DFT results

Formula & Case & Theory & Remark & Work function of the uncoated surface [eV] \\
\hline
clean copper (100) surface & ordered monolayer of the phosphonic acid C2H7O3P (R-PO(OH)2 → RPO3H* + ½ H2, R = ethyl), grafting density 5.26 molecules/nm², 2 per simulation cell & BEEF-vdW on rev-vdW-DF2 geometries & not checked against measurements & 4.74 \\
clean molybdenum (110) surface & ordered monolayer of the carboxylic acid C11H5F17O2 (R-COOH → RCOO* + ½ H2, R = 1H,1H,2H,2H-perfluorodecyl), grafting density 3.58 molecules/nm², 1 per simulation cell & r2SCAN+rVV10 on rev-vdW-DF2 geometries & not checked against measurements & 4.76 \\